DFT (PBEsol) predicts that ZrTiNi2Ge4 (P4mm) has a density of states N(E) averaged over approximately E_F ± 0.2 eV of 0.687 states/eV per atom.
optB86b-vdW predicts that BaAg2Ge3 (P6/mmm) (on the lattice of BaAg2Sn3) has a density of states N(E) averaged over approximately E_F ± 0.2 eV of 0.469 states/eV per atom.
TASK gives Mg2Y6N (Fm-3m) (-2.4% biaxial strain in the (001) plane) a density of states N(E) averaged over approximately E_F ± 0.2 eV of 0.544 states/eV per atom.
r2SCAN+rVV10 gives AsSb (P63mc) a density of states N(E) averaged over approximately E_F ± 0.2 eV of 0.345 states/eV per atom, an avg. Fermi velocity v_F of 4.407 10⁵ m/s and an energy difference ΔE with respect to the C2/m phase of 204.1 meV per atom.
MGGAC predicts that CdI2-type palladium ditelluride has a density of states N(E) averaged over approximately E_F ± 0.2 eV of 0.448 states/eV per atom and an avg. Fermi velocity v_F of 5.966 10⁵ m/s.
HSE12s predicts that Hf3Pd2Al3 (P-62m) (-3% uniaxial strain along [1-100]) has a density of states N(E) averaged over approximately E_F ± 0.2 eV of 0.445 states/eV per atom, a ΔE vs. the undeformed cell of 5.911 meV per atom and a uniaxial tensile stress (negative in compression) of -3.469 GPa.
DFT (PBEsol) gives Ru6CoAu (Pm-3) a density of states N(E) averaged over approximately E_F ± 0.2 eV of 1.313 states/eV per atom, an electron spin polarization in an energy window around E_F of 9.60 % and a maximum local spin moment of 1.288 μ_B.
DFT (PBEsol) predicts that Ni4Ag5 (I4/mmm) has a density of states N(E) averaged over approximately E_F ± 0.2 eV of 0.955 states/eV per atom, an electron spin polarization in an energy window around E_F of -51.66 %, a Hill shear modulus of 50.43 GPa, a modulus of elasticity (Hill average) of 135.9 GPa, an elastic stiffness coefficient c11 of 220.1 GPa and an elastic stiffness coefficient c12 of 87.66 GPa.
DFT (PBEsol) predicts that TiPd2Cu4 (C2/m) has a density of states N(E) averaged over approximately E_F ± 0.2 eV of 0.417 states/eV per atom.
r2SCAN+D3(BJ)-ATM predicts that Sc2SbSe (Pmmn) has a density of states N(E) averaged over approximately E_F ± 0.2 eV of 0.432 states/eV per atom.
r2SCAN+SOC gives Y2RePt3Si4 (P-4m2) (+4.5% biaxial strain in the (001) plane) a density of states N(E) averaged over approximately E_F ± 0.2 eV of 0.376 states/eV per atom, a ΔE vs. the undeformed cell of 52.69 meV per atom and a direction-averaged in-plane stress σ_ip (positive for tension) of 10.61 GPa.
rVV10 gives Al5NAs2Bi2 (R3m) (on the lattice of Al5NAs2Sb2) a density of states N(E) averaged over approximately E_F ± 0.2 eV of 0.194 states/eV per atom.
OFR2 predicts that MoCo3Si4 (R3) (-1% biaxial strain in the (0001) plane) has a density of states N(E) averaged over approximately E_F ± 0.2 eV of 0.726 states/eV per atom.
DFT (PBEsol) predicts that ZrV2SiC4 (P3m1) (on the lattice of ZrMo2SiC4) has a density of states N(E) averaged over approximately E_F ± 0.2 eV of 0.674 states/eV per atom, an electron spin polarization in an energy window around E_F of 16.72 % and a maximum local spin moment of 0.276 μ_B.
OFR2 gives CaCuO2 (Cmmm) a density of states N(E) averaged over approximately E_F ± 0.2 eV of 0.271 states/eV per atom.
DFT (r2SCAN) gives Ga3Al2N4Sb (Cm) a density of states N(E) averaged over approximately E_F ± 0.2 eV of 0.129 states/eV per atom.